Simulation summary

rev-vdW-DF2 run on Al(CH3)2* dissociation into Al(CH3)* and CH3* on the Al/Rh-terminated RhAl(110) surface finished: r(Al···C) of the scissile bond in the transition structure = 2.70 Å, magnitude of the TS imaginary frequency with the slab atoms held fixed = 120 cm-1, net charge on the adsorbate at the saddle point (Bader partitioning) = 0.43 e, ΔZPE‡ (forward) = -0.03 eV
rev-vdW-DF2 run on reaction Al(C2H5)(Cp)* → Al(Cp)* + C2H5* on Al-terminated Al3Ti(110) (remark: the saddle has no imaginary mode on a rigid slab) finished: r(Al···C) of the scissile bond in the transition structure = 2.48 Å, net charge on the adsorbate at the saddle point (Bader partitioning) = -0.85 e, ΔZPE‡ (forward) = -0.02 eV